Within r²SCAN, an isolated [10-10] nanowire with a diameter of 0.92 nm, made of MoP (#187) (26 atoms/cell, cell formula Mo₁₃P₁₃, 300 K, I ∥ wire axis) (remark: not checked against measurements; magnetic here, unlike the bulk, perhaps spuriously; functionals differ widely on its moments; very sensitive to the Fermi level) is found to have a ballistic conductance of 1.40 G₀, a conductance per unit cross-section in the ballistic limit of 0.162 ×10¹⁵ S/m², a (G_bal/A)/(G_bal/A)_bulk of 0.274, a CRTA conductivity divided by the bulk value at identical τ of 0.0956 and a percentage of ballistic conductance from the spin channel that dominates transport of 50 %.